DFT results

triclinic CuWO4, Ni-on-W substitution (NiW), sublattice concentration 1/4 by GAM (remark: not the ground state; doubtful: the moment doesn't fit the electron count, so bands are partly filled on this k-mesh) => calculated occupied-unoccupied gap 0.000 eV
Hf3Zr2S8Te2, sheet by rev-vdW-DF2 => calculated occupied-unoccupied gap 0.154 eV
wolframite-type ZnMoO4, Sn-on-Mo substitution (SnMo), sublattice concentration 1/4 by TM => calculated occupied-unoccupied gap 0.327 eV
CuHgF5 (C2/m, #12) by DFT-HSE06 => calculated occupied-unoccupied gap 2.352 eV, maximum local spin moment 1.286 μB